hybrid DFT (HSE06) run on ordered Mg0.25Cd0.5Zn0.25Se in P1 finished: theoretical smallest direct gap = 2.140 eV
DFT (r2SCAN) run on Tl2TaCl2Br4 in C2/m (remark: doubtful: a missing or small moment may come from starting with too little spin, or none) finished: density of states within about 0.2 eV of the Fermi level = 0.838 states/eV per atom
DFT (r2SCAN) run on Zr2GeSiO8 in I-4 finished: lattice constant a = 4.812 Å, lattice constant c = 10.56 Å, density = 5.583 g/cm³, mean distance to the nearest neighbour = 1.785 Å
MACE-MPA-0 (machine-learned potential) run on Cu5Ge in C2/m finished: lowest optical phonon at the zone centre (negative if imaginary) = 110.5 cm⁻¹
OFR2 run on Hf3Mn2Ag in P4/mmm, at 5 GPa finished: density of states within about 0.2 eV of the Fermi level = 0.687 states/eV per atom
DFT (LDA) run on Cr2As in Fm-3m (remark: not the ground state) finished: magnetic moment = 1.23 μB/atom
DFT-PBEsol run on TiRuSi in Pnma, +2% uniaxial strain along [010], other dimensions held finished: theoretical band gap = 0.00 eV
PET-MAD-S 1.6 (machine-learned potential) run on Mo3B2 in P4/mbm finished: volume = 11.4 Å³/atom
MACE-MPA-0 (machine-learned potential) run on TiMnFePt in F-43m, (001) plane strained biaxially by +2.25% finished: energy relative to the unstrained cell = 4.846 meV/atom, mean in-plane stress, positive in tension = 2.626 GPa
DFT (r2SCAN) run on iron metagermanate (FeGeO3) in Cmcm finished: density of states within about 0.2 eV of the Fermi level = 0.106 states/eV per atom, spin polarisation near the Fermi level = -96.27 %, largest spin moment on one atom = 3.642 μB
DFT (r2SCAN) run on ordered ScTe0.75Se0.25 in Cmmm finished: lattice constant a = 8.207 Å, lattice constant b = 11.61 Å, lattice constant c = 4.086 Å, density = 5.473 g/cm³, mean distance to the nearest neighbour = 2.792 Å, shortest distance from Sc to its first shell of neighbours = 2.667 Å
hybrid DFT (HSE06) run on In2Al4As5Sb in P3m1, P = 8 GPa finished: theoretical band gap = 1.16 eV
DFT (LDA) run on Pb2CdS3 in Immm finished: volume = 22.9 Å³/atom
DFT-PBEsol run on MgTiCu4 in F-43m finished: volume = 13.5 Å³/atom
r2SCAN+D3(BJ) run on CIN in R3m finished: formation energy = 0.42 eV/atom [observed: formation enthalpy = 39.71 kcal/mol (298 K)]
PBEsol+U run on SrMg2V2O8 in R3m finished: theoretical band gap = 3.08 eV
SevenNet-0 (machine-learned potential) run on YCuF6 in R-3m finished: lowest optical phonon at the zone centre (negative if imaginary) = -87.89 cm⁻¹
SevenNet-l3i5 (machine-learned potential) run on CaBi2SnO6 in R3 finished: shear modulus (Hill average) = 29.38 GPa, Young's modulus (Hill average) = 78.42 GPa, elastic constant C11 = 142.3 GPa, elastic constant C12 = 93.35 GPa, elastic constant C13 = 42.60 GPa, elastic constant C33 = 101.2 GPa
DFT (r2SCAN) run on BaPbSn2O6 in Pmm2, (010) plane strained biaxially by -3% finished: longest distance from Pb to its first shell of neighbours = 2.640 Å, strain normal to the (010) plane = 2.090 %
PET-MAD-S 1.6 (machine-learned potential) run on BaPdBi2 in Cmcm finished: lowest optical phonon at the zone centre (negative if imaginary) = 19.74 cm⁻¹
DFT (r2SCAN) run on In6GaP7 in R3 finished: hole mass (harmonic mean over directions) = 0.178 m_e
BLYP run on La5CSe4 in I4 finished: formation energy = -1.71 eV/atom
LAK run on ordered Sr2Sn0.5Ge0.5O4 in Cmmm finished: theoretical smallest direct gap = 3.756 eV
vdW-DF3-opt2 run on Ti2Au2C in R-3m finished: density of states within about 0.2 eV of the Fermi level = 0.462 states/eV per atom